DFT results

Formula & Space group & Case & Method & Remark & Result \\
\hline
H_i in a-InGaZnO4 & - & hydroxyl form, q = +1, O bound to Ga/In at 2.00/2.28 Å, next-closest O to H 1.86 Å away & r2SCAN & a learned potential made the glass; this method's wavenumbers just missed their lab check & harmonic O-H stretching frequency 3389 cm-1; bond length d(O-H) 0.982 Å; H Bader charge 0.60 e \\
EtCp adlayer on Al/Ni-terminated NiAl(110) & - & surface cell area 0.94 nm² & rev-vdW-DF2 & - & Φ(θ = 4.3 nm⁻²) 3.61 eV; average net Bader charge on each adsorbate at 4.3 nm^-2 -0.67 e \\
aqueous cleavage of the Si-O bond of Si(C3H7)(OH)2-OSiH3 (a cluster model of a low-k film or a silane's monolayer) by water & - & associative reaction in pure water with 3 more waters included explicitly & LC-ωPBE-D3(BJ)/SMD//B3LYP-D4 & this method missed its lab check; the change with temperature is unreliable & decadic logarithm of the Eyring–Polanyi rate per bond in s⁻¹ at 80 °C in neat water -5.4; decadic logarithm of the Eyring–Polanyi rate per bond in s⁻¹ at 160 °C in neat water -3.9 \\
wurtzite ZnO & P63mc & Ag migration by the interstitial mechanism, path: the lowest for long-range travel within one plane, charge +1 & PBEsol & a rival form or path lies close; not checked against measurements & lowest eigenvalue of the saddle-point elastic dipole tensor relative to the orientation-averaged ground state (positive for lattice expansion) 2.5 eV; intermediate principal component of the activation elastic dipole, saddle point minus orientation-averaged ground state (positive if it expands the crystal) 2.9 eV; ΔP_max, largest principal elastic dipole of the transition state after subtracting the orientation-averaged ground-state dipole (positive for dilatation of the crystal) 3.0 eV \\
Li single atom on freestanding 1H-MoS2 (monolayer) with a 21.8° tilt grain boundary of 5-7 dislocation cores and Mo-Mo bonds & - & adatom binding site, substrate supercell of 120 atoms & HSE06+rVV10 on r2SCAN+rVV10 geometries & the cell has a second, opposite boundary & HOMO level, with the atom-side vacuum level as zero -5.60 eV; ε_LUMO relative to E_vac on the atom's side -4.99 eV \\
cadmium telluride (CdTe) & F-43m, no. 216 & slip by 1/2[1-10] on the (111) plane, shuffle set, p = 2×10²⁰ cm⁻³ & PBEsol on r2SCAN geometries & not checked against measurements & unstable stacking fault energy γ_usf with relaxation only normal to the slip plane 455 mJ/m² \\
SiO2 glass of ordinary density modelled by the bond-switching method & - & one Ne atom, lowest-energy site in one cell, centered 3.11 Å from the nearest atom of the pristine glass, shortest contact Ne–O 3.11 Å & rev-vdW-DF2 on r2SCAN+rVV10 geometries & not checked against measurements; the glass is a bond-switching model & gas insertion energy E_ins (w.r.t. the free gas, negative for binding) -0.10 eV \\
the gas-phase dissociative ionization e⁻ + AuMe(NH3) → Au(NH3)⁺ + CH3 + 2 e⁻ & - & - & PBE0-D3(BJ)//ωB97X-D3(BJ) & not checked against measurements & 0 K thermochemical limit for the reaction 10.08 eV \\
gas-phase dissociative ionization e⁻ + Mo(NtBu)(NH2)2 → Mo(NtBu)(NH2) + NH2⁺ + 2 e⁻ & - & - & B2GP-PLYP-D3(BJ)//ωB97X-D3(BJ) & not checked against measurements; a ground state's spin is unsure & 0 K thermochemical limit for the reaction 14.72 eV \\
isolated Ti adatom on single-layer MoS2 & - & unreacted with the surface & HSE06+D3(BJ)//r2SCAN+rVV10 & the same calculation in r2SCAN+rVV10 missed its lab check & energy gain on adsorption of an isolated atom, E(slab) + E(free atom) − E(adatom/slab) 2.41 eV \\
R-stacked bilayer WSe2 halfway between the AbA BcB and AbA CaC stackings & - & in-plane lattice strained -1% along both axes, site letters run upward, cations lowercase and anions uppercase & rev-vdW-DF2 & not checked against measurements; sensitive to the choice of valence shells & relative energy with respect to AbA BcB stacking 15.67 meV per unit cell; perpendicular distance between facing atomic planes of neighbouring layers 3.314 Å \\
α-GeSe & Pnma & Ru on Ge's site & HSE06 & a charge may not be stable & luminescence band width at 300 K for capture of a hole by the defect with charge -1 0.35 eV \\